r²SCAN run on diamond cubic Si, substitutional O dopant, charge +1, C2v symmetry finished: mean distance from O to 2 Si neighbours (for the defect's O, 64-site cell, one k-point) = 1.712 Å, net spin moment = 1 μB